Relaxed structures from a DFT study of Sn substituting for Ni at the Σ3 (111)[1-10] symmetric tilt grain boundary in CsCl-type NiAl

They can include metastable forms and reference structures, such as a clean host or a free molecule. Learned potentials proposed many of the starting structures, and made any amorphous part.

A periodic cell (Al64Ni63Sn), relaxed in r2SCAN with the first 20 atoms held:
128
Lattice="8.0999 0 0 4.05 7.0148 0 0 0 27.1272" pbc="T T T"
Al 1.012 0.585 0
Al 5.062 0.585 0
Al 3.037 4.092 0
Al 7.087 4.092 0
Ni 5.062 2.923 1.181
Ni 9.112 2.923 1.181
Ni 7.087 6.43 1.181
Ni 11.137 6.43 1.181
Al 3.037 1.754 1.759
Al 7.087 1.754 1.759
Al 5.062 5.261 1.759
Al 9.112 5.261 1.759
Al 3.037 1.754 25.368
Al 7.087 1.754 25.368
Al 5.062 5.261 25.368
Al 9.112 5.261 25.368
Ni 5.062 2.923 25.946
Ni 9.112 2.923 25.946
Ni 7.087 6.43 25.946
Ni 11.137 6.43 25.946
Ni 1.013 0.585 2.566
Ni 5.063 0.585 2.569
Ni 3.038 4.093 2.569
Ni 7.088 4.093 2.569
Al 5.066 2.925 3.511
Al 9.116 2.925 3.51
Al 7.091 6.432 3.51
Al 11.141 6.433 3.51
Ni 3.041 1.756 4.261
Ni 7.092 1.756 4.261
Ni 5.067 5.264 4.261
Ni 9.117 5.264 4.254
Al 1.018 0.588 5.07
Al 5.068 0.591 5.084
Al 3.046 4.094 5.084
Al 7.091 4.094 5.084
Ni 9.12 2.924 5.948
Ni 7.092 6.437 5.948
Ni 11.149 6.437 5.948
Ni 5.069 2.927 5.954
Al 3.049 1.761 6.737
Al 7.091 1.761 6.736
Al 5.07 5.261 6.736
Al 9.12 5.266 6.697
Ni 1.02 0.589 7.5
Ni 5.071 0.573 7.552
Ni 3.031 4.105 7.552
Ni 7.11 4.106 7.552
Al 5.07 2.928 8.383
Al 9.121 2.922 8.422
Al 7.091 6.438 8.422
Al 11.15 6.438 8.422
Ni 9.121 5.266 9.095
Ni 3.051 1.762 9.206
Ni 7.091 1.762 9.204
Ni 5.071 5.261 9.205
Al 1.022 0.59 9.881
Al 5.072 0.545 10.001
Al 3.008 4.12 10.001
Al 7.136 4.12 10.001
Ni 5.074 2.929 10.815
Ni 9.124 2.862 11.058
Ni 7.04 6.471 11.058
Ni 11.207 6.471 11.056
Al 9.124 5.268 11.62
Al 3.205 1.851 11.654
Al 6.942 1.85 11.652
Al 5.073 5.087 11.652
Ni 5.073 0.573 12.384
Ni 3.033 4.107 12.384
Ni 7.114 4.108 12.385
Sn 1.023 0.591 12.568
Al 5.074 2.93 13.587
Al 9.125 3.225 13.658
Al 7.355 6.291 13.657
Al 10.893 6.29 13.656
Ni 5.075 0.596 14.797
Ni 3.053 4.098 14.797
Ni 7.096 4.097 14.797
Ni 1.026 0.593 14.919
Al 3.057 1.766 15.38
Al 7.093 1.765 15.379
Al 5.074 5.261 15.379
Al 9.124 5.268 15.539
Ni 5.075 2.931 16.19
Ni 9.124 2.911 16.204
Ni 7.083 6.447 16.203
Ni 11.166 6.447 16.203
Al 5.072 0.59 17.145
Al 3.047 4.098 17.145
Al 7.098 4.099 17.145
Al 1.022 0.591 17.206
Ni 3.053 1.763 17.908
Ni 7.089 1.764 17.908
Ni 5.071 5.259 17.908
Ni 9.121 5.266 17.97
Al 5.07 2.928 18.72
Al 9.121 2.925 18.73
Al 7.093 6.437 18.73
Al 11.148 6.437 18.73
Ni 1.02 0.589 19.612
Ni 5.07 0.591 19.584
Ni 3.046 4.096 19.584
Ni 7.094 4.096 19.584
Al 3.046 1.759 20.386
Al 7.093 1.759 20.386
Al 5.07 5.264 20.386
Al 9.12 5.266 20.405
Ni 5.07 2.928 21.177
Ni 9.12 2.924 21.188
Ni 7.092 6.437 21.188
Ni 11.148 6.437 21.187
Al 5.068 0.589 22.043
Al 3.044 4.095 22.043
Al 7.092 4.095 22.043
Al 1.018 0.588 22.053
Ni 3.043 1.758 22.863
Ni 7.091 1.758 22.862
Ni 5.067 5.263 22.862
Ni 9.117 5.264 22.863
Al 5.066 2.925 23.617
Al 9.116 2.925 23.62
Al 7.091 6.432 23.62
Al 11.141 6.433 23.619
Ni 1.013 0.585 24.562
Ni 5.063 0.586 24.558
Ni 3.038 4.092 24.558
Ni 7.087 4.092 24.558

A periodic cell (Al64Ni63Sn), relaxed in r2SCAN with the first 20 atoms held:
128
Lattice="8.0999 0 0 4.05 7.0148 0 0 0 27.1272" pbc="T T T"
Al 1.012 0.585 0
Al 5.062 0.585 0
Al 3.037 4.092 0
Al 7.087 4.092 0
Ni 5.062 2.923 1.181
Ni 9.112 2.923 1.181
Ni 7.087 6.43 1.181
Ni 11.137 6.43 1.181
Al 3.037 1.754 1.759
Al 7.087 1.754 1.759
Al 5.062 5.261 1.759
Al 9.112 5.261 1.759
Al 3.037 1.754 25.368
Al 7.087 1.754 25.368
Al 5.062 5.261 25.368
Al 9.112 5.261 25.368
Ni 5.062 2.923 25.946
Ni 9.112 2.923 25.946
Ni 7.087 6.43 25.946
Ni 11.137 6.43 25.946
Ni 1.013 0.585 2.572
Ni 5.063 0.583 2.571
Ni 3.036 4.094 2.571
Ni 7.09 4.094 2.572
Al 5.066 2.925 3.506
Al 9.116 2.92 3.518
Al 7.087 6.435 3.518
Al 11.146 6.435 3.518
Ni 9.117 5.264 4.233
Ni 3.042 1.757 4.284
Ni 7.093 1.756 4.284
Ni 5.067 5.266 4.284
Al 1.019 0.589 5.095
Al 5.068 0.584 5.091
Al 3.04 4.098 5.091
Al 7.098 4.098 5.092
Ni 5.071 2.928 5.927
Ni 9.121 2.907 5.972
Ni 7.077 6.447 5.972
Ni 11.164 6.446 5.971
Al 9.12 5.266 6.674
Al 3.045 1.759 6.776
Al 7.096 1.759 6.775
Al 5.071 5.266 6.775
Ni 1.021 0.59 7.57
Ni 5.072 0.577 7.56
Ni 3.035 4.104 7.561
Ni 7.107 4.104 7.561
Al 5.07 2.928 8.304
Al 9.121 2.888 8.438
Al 7.061 6.456 8.438
Al 11.181 6.456 8.438
Ni 9.122 5.267 9.029
Ni 3.048 1.76 9.31
Ni 7.095 1.76 9.307
Ni 5.071 5.265 9.307
Al 5.073 0.41 9.981
Al 2.891 4.189 9.981
Al 7.254 4.189 9.982
Al 1.022 0.591 10.077
Sn 5.073 2.93 11.011
Ni 9.124 2.904 11.031
Ni 7.076 6.451 11.031
Ni 11.172 6.451 11.03
Al 9.123 5.268 11.771
Al 2.93 1.692 11.994
Al 7.217 1.693 11.993
Al 5.074 5.405 11.994
Ni 5.073 0.605 12.365
Ni 3.06 4.092 12.365
Ni 7.087 4.092 12.365
Ni 1.022 0.591 12.49
Al 9.123 2.988 13.627
Al 7.149 6.408 13.627
Al 11.099 6.409 13.627
Al 5.074 2.93 13.785
Ni 1.025 0.592 14.801
Ni 5.074 0.597 14.772
Ni 3.054 4.097 14.772
Ni 7.094 4.097 14.773
Al 3.042 1.757 15.388
Al 7.106 1.757 15.387
Al 5.074 5.277 15.388
Al 9.124 5.268 15.386
Ni 5.074 2.93 16.237
Ni 9.124 2.933 16.181
Ni 7.101 6.436 16.18
Ni 11.146 6.436 16.18
Al 1.022 0.591 17.134
Al 5.072 0.585 17.124
Al 3.042 4.101 17.124
Al 7.102 4.101 17.124
Ni 3.049 1.761 17.896
Ni 7.092 1.761 17.896
Ni 5.071 5.263 17.896
Ni 9.121 5.266 17.901
Al 5.07 2.928 18.724
Al 9.12 2.927 18.708
Al 7.095 6.436 18.708
Al 11.146 6.436 18.708
Ni 1.019 0.589 19.57
Ni 5.069 0.586 19.571
Ni 3.042 4.098 19.571
Ni 7.097 4.098 19.571
Al 3.044 1.758 20.373
Al 7.095 1.758 20.373
Al 5.069 5.266 20.373
Al 9.12 5.266 20.375
Ni 5.069 2.928 21.176
Ni 9.119 2.928 21.172
Ni 7.095 6.435 21.172
Ni 11.144 6.435 21.172
Al 1.018 0.588 22.032
Al 5.068 0.588 22.034
Al 3.043 4.096 22.034
Al 7.093 4.096 22.034
Ni 3.042 1.757 22.852
Ni 7.092 1.757 22.852
Ni 5.067 5.264 22.853
Ni 9.117 5.264 22.853
Al 5.066 2.925 23.614
Al 9.116 2.925 23.613
Al 7.091 6.432 23.613
Al 11.141 6.433 23.613
Ni 1.012 0.585 24.553
Ni 5.063 0.585 24.554
Ni 3.037 4.093 24.554
Ni 7.088 4.093 24.554

A slab (Al64Ni63Sn), relaxed in r2SCAN with the first 20 atoms held:
128
Lattice="8.0999 0 0 4.05 7.0148 0 0 0 38.69" pbc="T T F"
Al 3.035 1.76 18.097
Al 7.085 1.76 18.097
Al 5.06 5.267 18.097
Al 9.11 5.267 18.097
Ni 5.06 2.929 18.69
Ni 9.11 2.929 18.69
Ni 7.085 6.436 18.69
Ni 11.135 6.436 18.69
Al 1.01 0.59 19.867
Al 5.06 0.59 19.867
Al 3.035 4.098 19.867
Al 7.085 4.098 19.867
Ni 5.06 2.929 21.057
Ni 9.11 2.929 21.057
Ni 7.085 6.436 21.057
Ni 11.135 6.436 21.057
Al 3.035 1.76 21.625
Al 7.085 1.76 21.625
Al 5.06 5.267 21.625
Al 9.11 5.267 21.625
Sn 1.016 0.594 4.859
Al 9.116 2.956 6.443
Al 7.115 6.419 6.443
Al 11.115 6.418 6.443
Al 5.065 2.925 6.55
Ni 5.065 0.591 7.384
Ni 3.046 4.089 7.386
Ni 7.084 4.088 7.386
Ni 1.015 0.583 7.468
Al 3.037 1.753 8.041
Al 7.093 1.753 8.041
Al 5.065 5.264 8.041
Al 9.115 5.261 8.017
Ni 9.115 2.93 8.935
Ni 7.096 6.427 8.934
Ni 11.134 6.427 8.934
Ni 5.065 2.923 8.986
Al 1.015 0.587 9.82
Al 5.065 0.58 9.782
Al 3.035 4.096 9.783
Al 7.095 4.096 9.783
Ni 3.047 1.76 10.588
Ni 7.084 1.76 10.588
Ni 5.065 5.256 10.586
Ni 9.115 5.264 10.575
Al 5.065 2.925 11.436
Al 9.114 2.925 11.42
Al 7.089 6.433 11.42
Al 11.14 6.433 11.42
Ni 1.014 0.59 12.271
Ni 5.064 0.586 12.265
Ni 3.037 4.098 12.266
Ni 7.092 4.098 12.266
Al 3.039 1.757 13.085
Al 7.088 1.757 13.085
Al 5.063 5.264 13.084
Al 9.113 5.264 13.079
Ni 5.063 2.926 13.891
Ni 9.113 2.925 13.887
Ni 7.087 6.433 13.887
Ni 11.138 6.433 13.887
Al 1.012 0.588 14.747
Al 5.062 0.588 14.748
Al 3.037 4.095 14.748
Al 7.087 4.095 14.748
Ni 3.036 1.757 15.572
Ni 7.086 1.757 15.573
Ni 5.061 5.265 15.573
Ni 9.111 5.264 15.562
Al 5.061 2.927 16.342
Al 9.111 2.929 16.341
Al 7.088 6.433 16.341
Al 11.134 6.433 16.341
Ni 1.011 0.59 17.276
Ni 5.061 0.591 17.281
Ni 3.036 4.098 17.281
Ni 7.086 4.098 17.281
Ni 1.01 0.59 22.463
Ni 5.06 0.591 22.46
Ni 3.036 4.097 22.46
Ni 7.084 4.097 22.46
Al 5.06 2.927 23.401
Al 9.11 2.926 23.395
Al 7.085 6.434 23.395
Al 11.135 6.434 23.395
Ni 3.031 1.754 24.16
Ni 7.089 1.754 24.16
Ni 5.06 5.269 24.159
Ni 9.11 5.263 24.154
Al 1.01 0.587 25.001
Al 5.06 0.591 24.989
Al 3.038 4.093 24.989
Al 7.082 4.093 24.989
Ni 9.11 2.923 25.837
Ni 7.082 6.435 25.837
Ni 11.137 6.435 25.837
Ni 5.06 2.926 25.86
Al 9.11 5.263 26.64
Al 3.033 1.754 26.661
Al 7.086 1.754 26.661
Al 5.059 5.266 26.661
Ni 1.009 0.586 27.498
Ni 5.059 0.58 27.461
Ni 3.03 4.096 27.461
Ni 7.089 4.096 27.461
Al 5.059 2.925 28.338
Al 9.109 2.918 28.321
Al 7.078 6.436 28.321
Al 11.14 6.436 28.321
Ni 9.109 5.262 29.106
Ni 3.008 1.74 29.159
Ni 7.11 1.74 29.159
Ni 5.059 5.292 29.159
Al 5.059 0.585 29.897
Al 3.034 4.094 29.898
Al 7.085 4.094 29.898
Al 1.01 0.586 30.061
Ni 5.059 2.923 30.84
Ni 9.109 2.939 30.812
Ni 7.098 6.423 30.812
Ni 11.121 6.423 30.812
Al 3.006 1.738 31.661
Al 7.112 1.738 31.661
Al 5.06 5.294 31.661
Al 9.11 5.262 31.679
Ni 5.059 0.6 32.156
Ni 3.048 4.085 32.157
Ni 7.072 4.085 32.157

A slab (Al64Ni63Sn), relaxed in r2SCAN with the first 20 atoms held:
128
Lattice="8.0999 0 0 4.05 7.0148 0 0 0 38.69" pbc="T T F"
Al 3.035 1.76 18.097
Al 7.085 1.76 18.097
Al 5.06 5.267 18.097
Al 9.11 5.267 18.097
Ni 5.06 2.929 18.69
Ni 9.11 2.929 18.69
Ni 7.085 6.436 18.69
Ni 11.135 6.436 18.69
Al 1.01 0.59 19.867
Al 5.06 0.59 19.867
Al 3.035 4.098 19.867
Al 7.085 4.098 19.867
Ni 5.06 2.929 21.057
Ni 9.11 2.929 21.057
Ni 7.085 6.436 21.057
Ni 11.135 6.436 21.057
Al 3.035 1.76 21.625
Al 7.085 1.76 21.625
Al 5.06 5.267 21.625
Al 9.11 5.267 21.625
Al 5.053 2.922 6.521
Al 9.103 2.922 6.521
Al 7.078 6.429 6.521
Al 11.128 6.429 6.521
Ni 1.003 0.58 7.365
Ni 5.053 0.58 7.365
Ni 3.028 4.088 7.365
Ni 7.078 4.088 7.365
Al 3.029 1.75 8.039
Al 7.079 1.75 8.039
Al 5.054 5.258 8.039
Al 9.103 5.258 8.039
Ni 5.054 2.919 8.954
Ni 9.104 2.919 8.954
Ni 7.079 6.426 8.954
Ni 11.129 6.426 8.954
Al 1.004 0.582 9.78
Al 5.054 0.582 9.78
Al 3.029 4.09 9.78
Al 7.079 4.09 9.78
Ni 3.03 1.753 10.59
Ni 7.08 1.753 10.59
Ni 5.055 5.26 10.59
Ni 9.105 5.26 10.59
Al 5.055 2.922 11.422
Al 9.105 2.922 11.422
Al 7.08 6.429 11.422
Al 11.13 6.429 11.422
Ni 1.006 0.586 12.269
Ni 5.056 0.586 12.269
Ni 3.031 4.094 12.269
Ni 7.081 4.094 12.269
Al 3.031 1.755 13.082
Al 7.081 1.755 13.083
Al 5.056 5.262 13.082
Al 9.106 5.262 13.083
Ni 5.056 2.923 13.886
Ni 9.106 2.923 13.886
Ni 7.081 6.43 13.886
Ni 11.131 6.43 13.886
Al 1.007 0.586 14.749
Al 5.057 0.586 14.75
Al 3.032 4.094 14.75
Al 7.082 4.094 14.75
Ni 3.032 1.756 15.568
Ni 7.082 1.756 15.568
Ni 5.057 5.263 15.569
Ni 9.107 5.263 15.569
Al 5.058 2.926 16.342
Al 9.108 2.926 16.341
Al 7.083 6.434 16.341
Al 11.133 6.434 16.341
Ni 1.009 0.59 17.281
Ni 5.059 0.59 17.284
Ni 3.034 4.097 17.283
Ni 7.084 4.097 17.283
Ni 1.01 0.59 22.469
Ni 5.06 0.589 22.461
Ni 3.035 4.097 22.461
Ni 7.085 4.097 22.461
Al 5.06 2.926 23.397
Al 9.11 2.929 23.4
Al 7.088 6.432 23.399
Al 11.133 6.432 23.399
Ni 3.038 1.758 24.147
Ni 7.083 1.758 24.147
Ni 5.06 5.26 24.147
Ni 9.11 5.264 24.158
Al 1.01 0.587 24.987
Al 5.06 0.585 24.997
Al 3.033 4.096 24.997
Al 7.088 4.096 24.997
Ni 5.061 2.926 25.842
Ni 9.111 2.922 25.852
Ni 7.082 6.436 25.851
Ni 11.139 6.436 25.851
Al 3.039 1.758 26.635
Al 7.083 1.758 26.635
Al 5.061 5.26 26.635
Al 9.111 5.263 26.657
Ni 1.011 0.587 27.474
Ni 5.061 0.6 27.491
Ni 3.047 4.087 27.491
Ni 7.074 4.087 27.491
Al 9.111 2.937 28.325
Al 7.096 6.427 28.324
Al 11.126 6.427 28.324
Al 5.061 2.926 28.353
Ni 3.011 1.741 29.098
Ni 7.111 1.741 29.098
Ni 5.061 5.292 29.1
Ni 9.111 5.263 29.139
Al 1.011 0.587 29.91
Al 5.061 0.639 29.954
Al 3.079 4.069 29.955
Al 7.043 4.069 29.955
Ni 9.111 2.93 30.825
Ni 7.092 6.428 30.824
Ni 11.13 6.427 30.824
Al 3.047 1.762 31.645
Al 7.074 1.761 31.645
Al 5.062 5.249 31.646
Al 9.111 5.262 31.617
Ni 1.012 0.586 32.161
Ni 5.06 0.551 32.259
Ni 3.007 4.111 32.261
Ni 7.117 4.11 32.26
Sn 5.062 2.924 33.28

A slab (Al64Ni63Sn), relaxed in r2SCAN with the first 20 atoms held:
128
Lattice="8.0999 0 0 4.05 7.0148 0 0 0 38.69" pbc="T T F"
Al 3.035 1.76 18.097
Al 7.085 1.76 18.097
Al 5.06 5.267 18.097
Al 9.11 5.267 18.097
Ni 5.06 2.929 18.69
Ni 9.11 2.929 18.69
Ni 7.085 6.436 18.69
Ni 11.135 6.436 18.69
Al 1.01 0.59 19.867
Al 5.06 0.59 19.867
Al 3.035 4.098 19.867
Al 7.085 4.098 19.867
Ni 5.06 2.929 21.057
Ni 9.11 2.929 21.057
Ni 7.085 6.436 21.057
Ni 11.135 6.436 21.057
Al 3.035 1.76 21.625
Al 7.085 1.76 21.625
Al 5.06 5.267 21.625
Al 9.11 5.267 21.625
Al 5.054 2.922 6.522
Al 9.104 2.922 6.522
Al 7.079 6.429 6.522
Al 11.129 6.429 6.522
Ni 1.004 0.58 7.366
Ni 5.054 0.58 7.365
Ni 3.029 4.088 7.365
Ni 7.079 4.088 7.366
Al 3.03 1.75 8.04
Al 7.08 1.75 8.04
Al 5.054 5.258 8.04
Al 9.104 5.258 8.04
Ni 5.055 2.919 8.955
Ni 9.105 2.919 8.955
Ni 7.08 6.426 8.955
Ni 11.13 6.426 8.955
Al 1.005 0.582 9.781
Al 5.055 0.582 9.781
Al 3.03 4.09 9.781
Al 7.08 4.09 9.781
Ni 3.031 1.753 10.59
Ni 7.081 1.753 10.591
Ni 5.056 5.26 10.591
Ni 9.106 5.26 10.59
Al 5.056 2.922 11.422
Al 9.106 2.922 11.422
Al 7.081 6.429 11.422
Al 11.131 6.429 11.422
Ni 1.006 0.587 12.269
Ni 5.056 0.587 12.27
Ni 3.031 4.094 12.27
Ni 7.081 4.094 12.27
Al 3.032 1.755 13.082
Al 7.082 1.755 13.083
Al 5.057 5.262 13.083
Al 9.107 5.262 13.082
Ni 5.057 2.923 13.886
Ni 9.107 2.923 13.886
Ni 7.082 6.431 13.886
Ni 11.132 6.431 13.886
Al 1.008 0.587 14.75
Al 5.058 0.587 14.75
Al 3.033 4.094 14.75
Al 7.083 4.094 14.75
Ni 3.033 1.756 15.568
Ni 7.083 1.756 15.568
Ni 5.058 5.263 15.568
Ni 9.108 5.263 15.568
Al 5.059 2.926 16.341
Al 9.108 2.926 16.341
Al 7.084 6.434 16.341
Al 11.134 6.433 16.341
Ni 1.01 0.59 17.283
Ni 5.06 0.59 17.281
Ni 3.035 4.097 17.281
Ni 7.084 4.097 17.281
Ni 1.01 0.59 22.455
Ni 5.06 0.59 22.461
Ni 3.035 4.097 22.461
Ni 7.085 4.097 22.461
Al 5.06 2.927 23.402
Al 9.11 2.924 23.398
Al 7.083 6.435 23.398
Al 11.137 6.435 23.398
Ni 9.11 5.264 24.144
Ni 3.032 1.755 24.159
Ni 7.089 1.755 24.159
Ni 5.06 5.269 24.158
Al 1.011 0.588 24.997
Al 5.061 0.59 24.986
Al 3.038 4.094 24.987
Al 7.083 4.094 24.986
Ni 9.111 2.922 25.849
Ni 7.083 6.436 25.849
Ni 11.139 6.435 25.849
Ni 5.061 2.926 25.862
Al 9.111 5.263 26.63
Al 3.034 1.755 26.655
Al 7.087 1.755 26.655
Al 5.061 5.266 26.654
Ni 1.011 0.587 27.498
Ni 5.061 0.58 27.458
Ni 3.03 4.098 27.46
Ni 7.092 4.098 27.46
Al 5.061 2.925 28.327
Al 9.111 2.92 28.343
Al 7.082 6.435 28.343
Al 11.14 6.435 28.343
Ni 3.022 1.748 29.14
Ni 7.1 1.748 29.14
Ni 5.061 5.279 29.14
Ni 9.111 5.263 29.069
Al 5.061 0.565 29.905
Al 3.017 4.106 29.905
Al 7.105 4.106 29.905
Al 1.011 0.587 30.006
Ni 5.061 2.924 30.798
Ni 9.111 2.898 30.89
Ni 7.063 6.445 30.89
Ni 11.159 6.445 30.89
Al 3.101 1.793 31.61
Al 7.019 1.794 31.609
Al 5.061 5.187 31.609
Al 9.111 5.263 31.642
Ni 5.06 0.577 32.181
Ni 3.028 4.098 32.18
Ni 7.094 4.098 32.18
Sn 1.009 0.586 33.058
